Sn2CdBeAs4(100) surface (I-4, tetragonal), t_film = 14.5 Å / r²SCAN / ionization energy: 4.92 eV
Rh2Ru (I4/mmm, tetragonal) / LDA / D(E) averaged from about 0.2 eV below to about 0.2 eV above EF: 0.969 states/eV per atom / mean Fermi speed: 5.524 10⁵ m/s
FeCo5Al4 (P4/mmm), (110) surface, 4.0 Å film / HSE06 / D(E) averaged from about 0.2 eV below to about 0.2 eV above EF: 0.264 states/eV per atom / spin polarisation in the vicinity of the Fermi level: 12.99 % / max. atomic spin moment ms: 3.281 Bohr magnetons
Ga6Te5Se, Ge substituting for Ga (site 2 of 6) in a sheet, 1 in 18 / LDA (remark: doubtful: it includes the strain energy of another functional's geometry) / substitution energy E_sub: 1.21 eV